When the (1 0 0) facet of intermetallic MoFeRhNi (I-4m2) (7.3 Å slab) is calculated with DFT (PBEsol), the net moment is 0.51 μB/atom.

We ran DFT (PBEsol) on the (0 0 1) facet of titanium vanadium oxide (TiVO<sub>4</sub>) (P2<sub>1</sub>/m) (17.9 Å slab) and found that its net moment is 0.17 μB/atom.

When the (0 0 1) facet of yttrium iron fluoride (YFeF<sub>6</sub>) (Fm-3m) (8.2 Å slab) is calculated with TASK, the net moment is 0.62 μB/atom.

We ran HSE06 hybrid DFT on the (1 1 0) facet of intermetallic Sc<sub>2</sub>RuCo (P4/mmm) (4.4 Å slab) (remark: doubtful: the cells may be in different spin or electronic states, so their differences needn't come from the stated change) and found that its net moment is 0.36 μB/atom.

When Sr2CoReO6 (#14) is calculated with BEEF-vdW (remark: not the ground state), the net moment is 0.20 μB/atom.

We ran DFT-LDA on an isolated sheet of Hf<sub>2</sub>VS<sub>3</sub>Se<sub>3</sub> (Cm) (thickness 1 layer) and found that its net moment is 0.12 μB/atom.

When intermetallic Nb<sub>3</sub>WCo<sub>2</sub> (P4/mmm) is calculated with DFT (PBEsol), the net moment is 0.22 μB/atom.

When Cu<sub>2</sub>MgZnP<sub>4</sub>O<sub>14</sub> (C2) is calculated with DFT (PBEsol) (remark: doubtful: two programs disagree under PBEsol), the net moment is 0.09 μB/atom.

When HfTiCrIr (I4/mmm) is calculated with WC, the net moment is 0.19 μB/atom.

We ran r2SCAN meta-GGA on the (10-10) surface of FePt5 (P-62m) (4.1 Å film) and found that its net moment is 1.08 μB/atom.

When lead iron tantalum oxide (Pb<sub>2</sub>FeTaO<sub>6</sub>) (I4/m) is calculated with r2SCAN+rVV10 (remark: not the ground state), the net moment is 0.50 μB/atom.

We ran HISS on barium uranium telluride (BaUTe<sub>4</sub>) (C2/m) (remark: doubtful: the k-mesh, or the interpolation on it, may be too coarse) and found that its net moment is 0.39 μB/atom.

When the (0001) facet of intermetallic Nb<sub>2</sub>Co<sub>3</sub>Zn<sub>2</sub> (R-3m) (12.6 Å slab) is calculated with r2SCAN meta-GGA, the net moment is 0.15 μB/atom.

We ran DFT (PBEsol) on the (1 1 0) facet of CsCl-type ScCo (10.9 Å slab) and found that its net moment is 0.00 μB/atom.

We ran HISS on the (1 0 1) facet of intermetallic Fe<sub>2</sub>Al (I4/mmm) (13.6 Å slab) and found that its net moment is 1.86 μB/atom.

When intermetallic Co<sub>2</sub>Pt<sub>2</sub>NiAl (C2/m) is calculated with MS-B86bl, the net moment is 0.74 μB/atom.

When the (100) surface of CeCoSb2 (P4/nmm) (6.5 Å film) is calculated with PBEsol+SOC, the net moment is 0.09 μB/atom.

When the (10-10) surface of KCrS2 (P-3m1) (12.4 Å film) is calculated with r2SCAN meta-GGA, the net moment is 0.75 μB/atom.

We ran DFT (PBEsol) on a (110)-oriented slab of intermetallic TiAu<sub>2</sub>Al (thickness of about 9 Å, with substitution of the outermost Al by Ga) and found that its net moment is 0.25 μB/atom.

We ran r2SCAN+rVV10 on the (1 0 0) facet of intermetallic CoPt<sub>2</sub> (I4/mmm) (6.7 Å slab) and found that its net moment is 1.01 μB/atom.

When intermetallic MnFe<sub>3</sub>Co (Imm2) is calculated with mBEEF, the net moment is 2.46 μB/atom.

When intermetallic CrCo<sub>5</sub>Al<sub>4</sub> (P4/mmm) is calculated with DFT-LDA, the net moment is 0.00 μB/atom.

When the (1 1 0) facet of titanium tantalum telluride (TiTa<sub>2</sub>Te<sub>4</sub>) (C2/m) (3.5 Å slab) is calculated with optPBE-vdW, the net moment is 0.26 μB/atom.

We ran DFT (PBEsol) on the (1 1 0) facet of intermetallic MgIrCoAl (F-43m) (8.4 Å slab) and found that its net moment is 0.19 μB/atom.